DFT results

DFT-PBEsol predicts that a 2D sheet of ordered TaSe1.5S0.5 has a workfunction of 4.75 eV. DFT-PBEsol gives θ-Al2O3 (space group C2/m) (-1.5% biaxial strain in the (001) plane) (remark: doubtful) a hole effective mass (harmonic mean over directions) of 4.097 m0. PET-MAD-S 1.6 (machine-learned potential) gives Ti4ZnGeC2 (space group P-6m2) (-1% biaxial strain parallel to (10-10)) a strain energy per atom of 2.419 meV atom⁻¹ and a mean in-plane stress σ∥ (positive = tensile) of -2.938 GPa. PET-MAD-S 1.6+D3(BJ) (machine-learned potential) predicts that BeSc2P2S (space group P-6m2) (P = 6 GPa) has an average volume per atom of 19.4 Å³ per atom.